Calculations on HfCoPt2 (space group P4/mmm) with WC (remark: doubtful: it includes the strain energy of another functional's geometry) yield a formation energy per atom of -0.8 eV atom⁻¹.

With HSE12s, we obtain for Ba substituting for Y in tetragonal YC2 (space group I4/mmm) (1 in 8) a mean density of states in a window of roughly ±0.4 eV centred on E_F of 0.230 states/eV per atom.

With r2SCAN, we obtain for WSiC2 (space group R3m) a mean density of states in a window of roughly ±0.4 eV centred on E_F of 0.345 states/eV per atom.

Calculations on a Cu(i)⁰ center in Zn2HgSeTe2 (space group P3m1) (36 atoms per supercell, pure elements as reference) with optPBE-vdW (remark: doubtful: it includes the strain energy of another functional's geometry) yield a ΔE_f of 1.4 eV.